Q: What does r2SCAN+rVV10//rev-vdW-DF2 give for the reaction Ru(PhEt)(chd)* → Ru(cyclo[C(CH2CH2)CHCHCHCHCH])(chd)* + H* on Ru(10-15) precovered with 5.9 NH per nm² (1.69 nm² cell, PhEt: ethylbenzene, chd: 1,3-cyclohexadiene) (remark: the same calculation in rev-vdW-DF2 missed its lab check on clean surfaces' barriers; the layer rearranges into a higher form than its reference, and a lower one may exist; the search may have missed a lower arrangement of the layer)?
A: The apparent activation energy relative to the gas-phase reactant is -2.49 eV and the change in transition-state energy from the clean surface, with both energies relative to the gas is 3.22 eV.

Task: estimate the rev-vdW-DF2 result for *H2O2 → *OOH + *H on Mo(110) predosed with oxygen to 10.7 atoms nm⁻² (slab cell with a surface area of 1.12 nm²) (remark: this method missed its lab check on clean surfaces' barriers; the layer has a lower arrangement that the search missed; any barrier to entering the layer is left out; only an estimate, as no saddle converged).
Answer: apparent activation energy relative to the gas-phase reactant -0.03 eV